Simulation summary

GaAl2P2As [P3m1], +0.75% biaxial strain in the (0001) plane by CHGNet 0.3.0 (machine-learned potential) => E_strained − E_unstrained 0.604 meV/atom, mean in-plane normal stress in the tension-positive convention 0.533 GPa
Zn2SSe [P3m1], at 1 GPa by DD-r2SCANH => calculated min. direct gap 3.111 eV